When ordered AlP0.8As0.2 in I-4 is calculated with PBE (remark: without LO-TO splitting), the top optical phonon is 423 cm⁻¹.

We ran EAM (force field) on Fe6Co5Ni in Cmmm (remark: without LO-TO splitting) and found that its top optical phonon is 312 cm⁻¹.

We ran PET-OMat-S (machine-learned potential) on Pd6GeSi2 in P-62m (remark: without LO-TO splitting) and found that its top optical phonon is 333 cm⁻¹.

We ran PBE on Hf3ZrO8 in Immm (remark: without LO-TO splitting) and found that its top optical phonon is 770 cm⁻¹.

We ran PBEsol on TiGeCSi in P3m1 (remark: without LO-TO splitting) and found that its top optical phonon is 669 cm⁻¹.

We ran PBEsol on ordered In0.6Ga0.4As0.6Sb0.4 in R3m (remark: without LO-TO splitting) and found that its top optical phonon is 243 cm⁻¹.

We ran PET-OMat-S (machine-learned potential) on KCoMnAs2 in I-4m2 (remark: without LO-TO splitting) and found that its top optical phonon is 290 cm⁻¹.

We ran MACE-MPA-0+D3(BJ) (machine-learned potential) on ordered Mg0.8Zn0.2O in C2/m (remark: without LO-TO splitting) and found that its top optical phonon is 563 cm⁻¹.

We ran PET-OMat-S (machine-learned potential) on HfZrCrN3 in I4mm (remark: without LO-TO splitting) and found that its top optical phonon is 665 cm⁻¹.

We ran PET-MAD-S 1.6+D3(BJ) (machine-learned potential) on ordered Mg0.2Zn0.8S0.8Se0.2 in R3m (remark: without LO-TO splitting) and found that its top optical phonon is 403 cm⁻¹.

We ran SevenNet-0 (machine-learned potential) on Li3LaCSe in P3m1 (remark: without LO-TO splitting) and found that its top optical phonon is 575 cm⁻¹.

When Ti2MnCo in P4/mmm is calculated with PBE (remark: without LO-TO splitting), the top optical phonon is 348 cm⁻¹.